First-principles data

r2SCAN+U gives SnMnO₄ (space group Cmmm) a max. atomic moment of 2.65 μ_B, a magnetization of 0.00 T and a min(E_non-FM) − EFM of -4 meV per magnetic atom. r2SCAN+D4 predicts that a (110)-oriented surface of Hf₂N₃H₂ (space group C2/m) has a surface formation energy of 0.90 J m⁻².